| Crystal | Space group | System | Method | Remark | Result |
|---|---|---|---|---|---|
| Bi2Te3-type indium sesquitelluride | R-3m, rhombohedral | 2D slab, 2-layer | rev-vdW-DF2 | - | density of states within about 0.2 eV of the Fermi level 0.392 states/eV per atom |
| Mg5S4Se | I4/mmm, tetragonal | gold-on-magnesium substitution (next to 2 S and 4 Se), 1 out of 25 | r²SCAN | doubtful: the moment doesn't fit the electron count, so bands are partly filled on this k-mesh | net spin moment of the cell 0.778 μB; largest spin moment on one atom 0.227 μB |
| ZrInSn | Cmcm | neutral In vacancy, 36-atom cell, from the pure elements | PBEsol | - | defect formation energy 1.41 eV |
| Ca3Pt6PdB2 | C2/m | Cu substituting for Pt, 1 in 18 | HSE06 | - | density of states within about 0.4 eV of the Fermi level 0.185 states/eV per atom |
| FeCaSrBaO6 | F-43m, cubic | magnesium-on-calcium substitution, 1 out of 4 | HSE06 | - | density of states within about 0.4 eV of the Fermi level 0.217 states/eV per atom; spin polarisation near the Fermi level -78.19 %; net spin moment of the cell 16 μB; largest spin moment on one atom 2.670 μB |
| Zn2AuPd6 | - | slab cut parallel to the (010) plane, thickness ≈ 11 Å, indexed as {001} in the underlying tetragonal cell, Cu substituted for the outermost Pd | PBEsol | - | mean distance to the nearest neighbour 2.524 Å; height between the outermost atoms 8.807 Å; distance from a replaced site to the nearest atom of the rest of the film 2.478 Å |
| TiNi2Si3 | I4/mmm | (101) surface, 11.0 Å film | PBEsol | - | surface energy 2.07 J/m2 |
| V2Mo3 | R-3m | (10-11) surface, 7.2 Å film | r²SCAN | - | mean distance to the nearest neighbour 2.529 Å; distance between the film's outermost nuclei 6.098 Å; shortest distance between two atoms 2.492 Å |
| ZrTiO4 | P-421m | (100) surface, 11.8 Å film | PBEsol | - | ionization energy 7.37 eV |
| neptunyl difluoride | R-3m, rhombohedral | 2D slab, 3-layer | HSE06+D3(BJ) | - | net moment 0.20 μB/atom |
| Zn2Ni6Ge | - | slab cut parallel to the (10-10) plane, ~12 Å thick, indexed on the ordered crystal's axes, outermost Ni replaced by Au | r²SCAN | - | work function 5.12 eV |
| Fe2Al | I41/amd | (110) surface, 5.0 Å film | HISS | - | density of states within about 0.2 eV of the Fermi level 0.273 states/eV per atom; spin polarisation near the Fermi level 13.50 %; largest spin moment on one atom 3.178 μB |
| Sc3Cu3SiGe2 | P31m | Au substituting for Cu, 1 in 9 | mBEEF | doubtful: it includes the strain energy of another functional's geometry | substitution energy -0.58 eV |
| Ta3Nb2 | I4/mmm | - | r²SCAN | - | density of states within about 0.4 eV of the Fermi level 1.323 states/eV per atom |
| A15 AlMo3 | Pm-3n, cubic | scandium-on-aluminum substitution, 1 out of 8 | r²SCAN | - | density of states within about 0.4 eV of the Fermi level 0.443 states/eV per atom |
| fluorite-type magnesium difluoride | - | - | r²SCAN | - | hole mass (harmonic mean over directions) 1.921 m_e |